defect stannite ZnIn2Se4 by r²SCAN+rVV10 shifted to the HSE06 gap → refractive index at 589 nm (across c) 2.86, refractive index at 589 nm (along c) 3.00
K2VBr4 (potassium vanadium bromide) [Cmmm, orthorhombic] by r²SCAN+U+rVV10 shifted to the HSE06 gap → refractive index at 589 nm (along a) 1.66, refractive index at 589 nm (along b) 1.67, refractive index at 589 nm (along c) 1.69
Sr2RhH5 (strontium rhodium hydride) [I4mm, tetragonal] by r²SCAN shifted to the HSE06 gap → refractive index at 589 nm (across c) 1.92, refractive index at 589 nm (along c) 2.28
NaLi2NpO4 (sodium lithium neptunium oxide) [Cm, monoclinic] by r²SCAN shifted to the HSE06 gap → refractive index at 589 nm (along b) 1.89, refractive index at 589 nm (along c) 1.89, refractive index at 589 nm (perpendicular to the bc plane) 2.01
SnP2O6 [P2_1/c, monoclinic] by r²SCAN+rVV10 shifted to the HSE06 gap → refractive index at 589 nm (along b) 1.75, refractive index at 589 nm (at 11° from a) 1.75, refractive index at 589 nm (at 15° from c) 1.76
Sr4BiNTe [I4mm, tetragonal] by r²SCAN shifted to the HSE06 gap + spin-orbit coupling → refractive index at 589 nm (across c) 3.09, refractive index at 589 nm (along c) 2.96
Mn2SnF8 (manganese tin fluoride) [C2/m, monoclinic] by r²SCAN+U shifted to the HSE06 gap → refractive index at 589 nm (at 26° from c) 1.52, refractive index at 589 nm (along b) 1.54, refractive index at 589 nm (at 12° from a) 1.55
CsCeAuTe3 (cesium cerium gold telluride) [Cmcm, orthorhombic] by r²SCAN+rVV10 shifted to the HSE06 gap → refractive index at 589 nm (along a) 3.21, refractive index at 589 nm (along b) 2.88, refractive index at 589 nm (along c) 2.65
BaPr2Sc2O7 (barium praseodymium scandium oxide) [P4_2/mnm, tetragonal] by r²SCAN shifted to the HSE06 gap → refractive index at 589 nm (across c) 2.05, refractive index at 589 nm (along c) 2.07
C12H18ClIrO [P-1, triclinic] by r²SCAN+rVV10 shifted to the HSE06 gap → refractive index at 589 nm (at 24° from c) 1.71, refractive index at 589 nm (at 10° from b) 1.80, refractive index at 589 nm (at 30° from a) 1.90
NH4I3 [Pnma, orthorhombic] by r²SCAN+rVV10 shifted to the HSE06 gap → refractive index at 589 nm (along a) 3.24, refractive index at 589 nm (along b) 1.88, refractive index at 589 nm (along c) 2.79
C13H14O3S [P-1, triclinic] by r²SCAN+rVV10 shifted to the HSE06 gap → refractive index at 589 nm (at 5° from a) 1.61, refractive index at 589 nm (at 24° from b) 1.85, refractive index at 589 nm (at 10° from c) 1.93